Computed values

Compound & Case & Method & Remark & H − H(separated reactants) at 298 K [kJ/mol] \\
\hline
reactant complex (RC) for PtCl2(CO)2 + CH3CH(CH3)OH → Pt(CH3CH(CH3)O)Cl(CO)2 + HCl (protolysis, gas phase) & singlet & PW6B95-D3(BJ)//ωB97X-D3(BJ) & not checked against measurements & -27.4 \\
reactant complex of the gas-phase ligand exchange Cu(acac)2 + AlH3 → CuH(acac) + AlH2(acac) & doublet; acac: acetylacetonate & PW6B95-D3(BJ)//ωB97X-D3(BJ) & not checked against measurements & -109.8 \\
reactant complex (RC) for TiCl4 + (CH3)3CNH2 → Ti((CH3)3CNH)Cl3 + HCl (protolysis, gas phase) & singlet & ωB97M-V//ωB97X-D3(BJ) & not checked against measurements & -66.5 \\
post-reaction complex for the gas-phase silyl transfer TaI5 + Si2H6 → Ta(SiH3)I4 + SiH3I & singlet & ωB97M-V//ωB97X-D3(BJ) & not checked against measurements & -1.8 \\
reactant complex of the gas-phase oxidative addition Rh(acac) + CH3OH → RhH(CH3O)(acac) & triplet; acac: acetylacetonate & PW6B95-D3(BJ)//ωB97X-D3(BJ) & not checked against measurements; a ground state's spin is unsure & -66.0 \\
intermediate of the gas-phase ligand exchange Cu(Me-amd) + BH3 → CuH + BH2N(C(CH3)(NCH3))(CH3) & singlet, with both the old and the new bonds; Me-amd: N,N'-dimethylacetamidinate & PBE0-D3(BJ)//ωB97X-D3(BJ) & not checked against measurements & -279.9 \\
product complex of the gas-phase silylation Ru(C2H5)Cp(CO)2 + SiH4 → Ru(C2H5)(SiH3)(CO)2 + CpH & singlet & ωB97M-V//ωB97X-D3(BJ) & not checked against measurements & 48.6 \\
pre-reactive complex in the gas-phase reaction of Si(CH3)3(OCH3) with SiH3OH to give Si(CH3)3(OSiH3) and CH3OH & singlet; second reactant: a molecular model of a lone silanol, in its smallest model; surface modeled: silica & PW6B95-D3(BJ)//ωB97X-D3(BJ) & not checked against measurements & -28.2 \\
intermediate minimum on the potential energy surface for the gas-phase ligand exchange RhCl(PF3)2 + Al(CH3)3 → Rh(CH3)(PF3)2 + Al(CH3)2Cl & singlet, with both the old and the new bonds & PW6B95-D3(BJ)//ωB97X-D3(BJ) & not checked against measurements & -168.7 \\
the reactant complex of the gas-phase protolysis AlCl3 + HI → AlCl2I + HCl & singlet & PW6B95-D3(BJ)//ωB97X-D3(BJ) & not checked against measurements & -36.1 \\
pre-reactive complex in the gas-phase reaction of WCl5 with Si(OH)(OSiH3)3 to give W(OH)Cl4 and SiCl(OSiH3)3 & doublet; second reactant: a molecular model of a lone silanol; surface modeled: silica & PBE0-D3(BJ)//ωB97X-D3(BJ) & not checked against measurements; strong spin-orbit coupling is left out & -83.8 \\
reactant-side complex on the gas-phase pathway from C6H5NH2 + cyclo[OSiH2OSiH2] to C6H5NHSiH2OSiH2OH & singlet; second reactant: a molecular model of a siloxane ring of two Si; surface modeled: silica & PBE0-D3(BJ)//ωB97X-D3(BJ) & not checked against measurements & -40.0 \\